We ran r²SCAN+rVV10 on an SnS-type monolayer of SnGeSe2 (Ge and Se above, Sn and Se below) (in a form with no polar shift, on its own relaxed lattice) (remark: not checked against measurements) and found that its energy relative to the polar form is 128.11 meV per 4-atom cell.